Task: estimate the HISS result for the thallium nickelate (001) surface in Pnma (7.8 Å film) (remark: doubtful: it includes the strain energy of another functional's geometry).
Answer: E_surf 0.9 J m⁻²

Task: estimate the r2SCAN+rVV10 result for the AgCrTe2 (11-20) surface in R-3m (7.9 Å film).
Answer: E_surf 0.6 J m⁻²

Task: estimate the EAM (force field) result for the (100) surface of TiNi5Cu2 in I4/mmm (3.6 Å film).
Answer: E_surf 1.7 J m⁻²

Q: What does r2SCAN give for the (100) surface of SrCd2Ge2 in I4/mmm (8.9 Å film)?
A: The E_surf is 0.7 J m⁻².